Computed values

[PBE0-D3(BJ)/SMD//B3LYP-D4] wet-etch step in which aqueous HF2⁻ breaks the Hf-O bond of the HfO2 cluster model Hf(OH)3-OHf(OH)3, 1 further explicit water, etchant at 1 mol/L, a path on which the metal first binds the new group (remark: this method missed its lab check; the metal has fewer neighbors than in many solids, so may react far more easily than its film; the metal may hold too few waters; with so few waters the separated reactants lie too high, so the etchant seems too reactive; ωB97M-V's barriers on metals are below measured ones; forms with a further bridge, which can be much lower, were left out): overall free-energy barrier ΔG‡ (25 °C, largest climb from the reactants or any earlier minimum) = 54.7 kJ mol⁻¹, lg(k/s⁻¹) per bond from Eyring theory at 25 °C and c(etchant) = 1 mol/L = 3.2
[detailed balance with unit sticking on optB88-vdW//rev-vdW-DF2] SiI4 adsorbed on Si-terminated tetragonal MoSi2(112) (remark: the same calculation in rev-vdW-DF2 missed its lab check on binding energies; an adsorbate has partly split; some starts fell apart, so it may be short-lived): log10 of the desorption rate constant in s⁻¹ at 200 °C = -6.2, log10 of the desorption rate constant in s⁻¹ at 300 °C = -2.4, log10 of the desorption rate constant in s⁻¹ at 400 °C = 0.3
[transition-state theory on optB88-vdW//r²SCAN+rVV10] hydroxylated monoclinic ZrO2(-111) with 4.5 bridging OH nm⁻², MoCl5 adsorbed on a full inhibitor layer of (dimethylamino)trimethylsilane (bound by SiMe3(NMe2) + H* → SiC3H9* + C2H7N; 3.0 per nm²), less one molecule per cell,, in-plane cell area 1.33 nm², pressure of the gas 10 Pa (remark: not checked against measurements; with estimated vibrations): log10 of the equilibrium fractional coverage by the intact molecule at 400 °C, ignoring reactions = -0.2
[rev-vdW-DF2] Ta on B's site in free-standing monolayer h-BN (remark: depends on the cell's size; not checked against measurements): defect formation energy (DFE) at q = 0 vs. Ta(bcc) and B(α) = 6.52 eV
[r²SCAN+rVV10] tBuOH adsorbed on bare W(110), intact molecule, surface coverage 0.88 nm^-2 (remark: this method missed its lab check): adsorption energy (negative if bound) = -1.21 eV
[r²SCAN+rVV10] otherwise H-covered Si(110), loss peak (mostly the Si-H stretch of SiH bonded to three Si) in the infrared difference spectrum (after less before, reacting groups only, field normal to the surface, 20 cm-1 line width) of the step AsH3(g) → AsH2* + H* (at two bonded surface atoms (bare Si and bare Si)), 1.3 nm² cell (remark: the product may have lower forms): band position (harmonic approximation) = 2140 cm⁻¹
[rev-vdW-DF2] SiCl3F adsorbed on Si-terminated tetragonal WSi2(112) (remark: this method missed its lab check): adsorption energy E_ads (negative = bound) = -0.40 eV, formation energy ΔE_f with respect to gaseous HF, SiH4, HCl and H2 = -4.03 eV
[HSE06 on r²SCAN geometries] amorphous-phase Ga2O3, Ga atom (bonded to 5 O; 3.81 Å from the defect) at interstitial H (charge +1; as a hydroxyl; nearest metals Ga at 2.5 Å, Ga at 2.6 Å, Ga at 2.9 Å, Ga at 3.0 Å and Ga at 3.3 Å) (remark: such values missed their lab check; a learned potential made the glass): ⁷¹Ga quadrupole coupling constant (C_Q) = 16.2 MHz
[rev-vdW-DF2] formation of Al(N(CH3)2)2* and acac* from (acac)Al(N(CH3)2)2* on RhAl(110) terminated by both Al and Rh atoms, acac: acetylacetonate (remark: the saddle has no imaginary mode on a rigid slab; the barrier may be too low, as DFT didn't follow the whole path; a much lower path may exist): Al-O bond length in the transition state (breaking bond) = 2.26 angstrom, net Bader charge of the adsorbate at the transition state = -0.81 e, ZPE difference between transition state and initial state = -0.07 eV
[r²SCAN-D4//ωB97X-D3(BJ)] gaseous CHFBrI, name: bromofluoroiodomethane (remark: not checked against measurements): adiabatic ionisation energy to the rearranged cation = 9.47 eV, EA (vertical) = 0.25 eV, AEA to a weakly bound anionic complex of fragments = 1.50 eV, vertical detachment energy of the anion (weakly bound fragments) = 3.25 eV
[LAK + Boltzmann transport] fluorite CoSi2(110) with a flat, clean surface, p(1×1) cell (remark: the same calculation in r2SCAN missed its lab check on pure metals; the bare face reconstructs in a wider cell): fraction of drift momentum lost in surface scattering, 1 - p (0 if specular) = 0.247, current-direction-averaged slope of film resistivity versus inverse thickness per surface, thick-film limit = 4.35 μΩ cm nm, (ρ_film − ρ_0)·t/2 for a thick film with two identical surfaces, j ∥ [1-10] = 0.91 μΩ cm nm, (ρ_film − ρ_0)·t/2 for a thick film with two identical surfaces, j ∥ [001] = 7.79 μΩ cm nm, pre-relaxation diffuseness 1 - p of electron scattering (0 if perfectly specular) = 0.226, thickness-normalised excess resistivity Δρ·d for one surface of a thick film, 100% diffuse scattering = 17.57 μΩ cm nm
[r²SCAN+rVV10] wurtzite AlN co-doped with Zn (12.5% of cation sites) and Mo (4.17% of cation sites), zero stress, one Al40Zn6Mo2N48 special quasirandom structure (SQS): cell volume normalized per cation site = 21.40 Å³, lattice parameter ratio c/a = 1.596, average internal cell parameter u, in units of c = 0.3829
[transition-state theory on rev-vdW-DF2//r²SCAN+rVV10] amorphous SiO2 with 4.1 OH per nm², reaction O-H* + Mo(NtBu)2(NMe2)2 → O-Mo(NtBu)2(NMe2)* + HNMe2 (Mo(NtBu)2(NMe2)2 = bis(tert-butylimido)bis(dimethylamido)molybdenum), 1.45 nm² cell, gas at 10 Pa (remark: this method missed its lab check on sticking probabilities; an upper limit; no saddle was found; one patch of a glass that a learned potential made; the slab has a lower form): base-10 logarithm of the per-site net rate in s⁻¹ at 150 °C, assuming no competing reactions = 4.2, base-10 logarithm of the per-site net rate in s⁻¹ at 250 °C, assuming no competing reactions = 4.1, base-10 logarithm of the per-site net rate in s⁻¹ at 350 °C, assuming no competing reactions = 4.1, base-10 logarithm of the per-site net rate in s⁻¹ at 450 °C, assuming no competing reactions = 4.0
[ωB97X-D3(BJ)] gaseous CuCp(NCMe)⁺, doublet, cation of: (acetonitrile)(cyclopentadienyl)copper: shortest Cu–C bond length (central atom to ligand) = 2.229 angstrom, maximum Cu–C distance (central atom to ligand) = 2.254 angstrom, Cu-N internuclear distance = 1.900 angstrom, angle at Cu between the Cp ring center and N = 179 degrees
[rev-vdW-DF2] rocksalt VC: closest C–C separation = 2.930 angstrom, d_min(C-V) = 2.072 angstrom, closest V–V separation = 2.930 angstrom
[LAK on r²SCAN geometries] amorphous-phase InGaZnO4, O atom (bonded to 2 Ga and 2 Zn; 3.98 Å from the defect) at interstitial H (charge -1; as a hydroxyl; nearest metals Zn at 2.1 Å, Ga at 2.4 Å, In at 2.5 Å, Zn at 2.6 Å and Zn at 2.7 Å) (remark: such values missed their lab check; a learned potential made the glass; metals trap two of the electrons, and in HSE06 such forms are almost never as stable as charge +1; includes a lasting rearrangement of the glass): ¹⁷O quadrupole coupling C_Q (eQV_zz/h) = 2.28 MHz
[LC-ωPBE-D3(BJ)/SMD//B3LYP-D4] Si–O bond scission by H3PO4(aq) at SiF2-O in the SiF2O(SiH2O)2 ring model of strained SiO2, 3 additional explicit water molecules, 1 M etchant, associative mechanism (remark: this method missed its lab check; the change with temperature is unreliable): lg(k/s⁻¹) per bond from Eyring theory at 80 °C and c(etchant) = 1 mol/L = 4.3, lg(k/s⁻¹) per bond from Eyring theory at 160 °C and c(etchant) = 1 mol/L = 4.0
[DLPNO-CCSD(T)/CBS//B3LYP-D4 plus ωB97M-V/SMD solvation] silicon oxidation by aqueous H2O2 in the cluster approximation (Si-Si bond of SiHF2-SiH3), 1 M etchant, +3 explicit H2O, multi-step oxidation (remark: this method missed its lab check; the change with temperature is unreliable): lg(k/s⁻¹) per bond from Eyring theory at 80 °C and c(etchant) = 1 mol/L = 1.7
[LAK + defect scattering theory] cubic Al1 Ni1 (Pm-3m), oxygen displaced off-center from the aluminum lattice site (remark: not checked against measurements): residual resistivity per atomic percent in the dilute limit = 11.6 μΩ cm per at.%
[CCSD(T)//ωB97X-D3(BJ)] appearance of Cl⁺ from gaseous SiCl2(OH)2 under electron impact (co-products: SiCl(OH)2 + 2 e⁻) (remark: not checked against measurements): thermodynamic threshold (T = 0 K) = 17.84 eV
[optB88-vdW//rev-vdW-DF2] elementary step Si2H6* → 2SiH3* on silicon-terminated PtSi(011) (indexed with b < a < c) (remark: not checked against measurements): reaction energy with each species adsorbed separately = -1.50 eV
[PBEsol (partly with r²SCAN force constants) + T-matrix and Boltzmann transport] α-Al2O3 (R-3c), K substitutional on Al, off-centre K configuration, q = -2, n_def = 1 × 10^20 cm^-3, phonon–electron scattering omitted (remark: the same calculation in r2SCAN missed its lab check on dopants that give free carriers; the defect's scattering is probably a little low): mean phonon scattering rate at 2 THz due solely to defect-induced IFC changes = 1.1 ns⁻¹, mean phonon scattering rate at 3 THz due solely to defect-induced IFC changes = 5.9 ns⁻¹, mean phonon scattering rate at 4 THz due solely to defect-induced IFC changes = 26 ns⁻¹, mean phonon scattering rate at 6 THz due solely to defect-induced IFC changes = 170 ns⁻¹, mean phonon scattering rate at 8 THz due solely to defect-induced IFC changes = 170 ns⁻¹, mean phonon scattering rate at 12 THz due solely to defect-induced IFC changes = 230 ns⁻¹
[ωB97M-V without VV10//ωB97X-D3(BJ)] gaseous C2H5I, name: iodoethane: μ_tot = 1.98 D
[PBEsol on rescaled r²SCAN geometries] WC (P-6m2), free-standing 1.26 nm thick (10-10) film, 10 atomic layers, unlike faces with the top one C-terminated (remark: this method missed its lab check on elements' work functions): mean work function φ (upper and lower surfaces) = 5.40 eV